Calculations on interstitial Ag in monoclinic ZrO2 in P21/c with G0W0 from r²SCAN + r²SCAN relaxation energies (remark: a lower state may be missing; less sure for a partly filled d or f shell; an unsure finite-size correction; the host's gap may be too narrow; not converged with the cell's size; not checked against measurements) yield a transition level above valence band (+3/+2) of 1.16 eV.